According to ωB97M-V/SMD//B3LYP-D4, the fourth intermediate in the aqueous cleavage of the Si-N bond of Si(OSiH3)(NH2)2-NHSiH3 (a cluster model of silicon oxynitride) by HF2⁻ with NH4⁺ (3 further explicit waters, etchant at 1 mol/L, its parts already together, associative path; at this point: adduct) has a Si-N Wiberg bond order (bond to the leaving group) of 0.45, an intrinsic atomic orbital charge on the central Si of 1.82 e and an intrinsic atomic orbital charge on the leaving N of -0.94 e. According to ωB97M-V/SMD//B3LYP-D4, the second reaction intermediate for hydrolysing the Si–N bond of Si(NH₂)₂(OH)–NHSiH₃ (a cluster representing silicon nitride) under acid conditions with H₃O⁺ in water (1 further explicit water, etchant at 1 mol/L, associative path; at this point: adduct) has a Si-N Wiberg bond order (bond to the leaving group) of 0.77, an intrinsic atomic orbital charge on the central Si of 1.80 e and an intrinsic atomic orbital charge on the leaving N of -1.19 e. At the ωB97M-V/SMD//B3LYP-D4 level, the fifth transition state in the aqueous cleavage of the Si-N bond of SiF2-NH in the ring SiF2NH(SiH2NH)3 (a cluster model of silicon nitride) by water (helped by H3PO4) (3 further explicit waters, etchant at 1 mol/L, associative path; at this point: 2 H transfers) shows a Si-N Wiberg bond order (bond to the leaving group) of 0.48, an intrinsic atomic orbital charge on the central Si of 1.85 e and an intrinsic atomic orbital charge on the leaving N of -0.94 e.